{"formula": "HfRh5", "sg": "Cmmm", "xc": "r2SCAN meta-GGA", "density of states within about 0.2 eV of the Fermi level [states/eV per atom]": 1.061}